DFT results

[r2SCAN+rVV10] (01-1) Ti2Se9 surface [P-1, No. 2], terminated by 3 Se, with Se beneath: outer atoms move out from slab middle (Se) = 0.03 Å
[r2SCAN+U] (101) MnNbF6 surface [P-1, No. 2], F-terminated, with 2 F beneath: outer atoms move out from slab middle (F) = 0.06 Å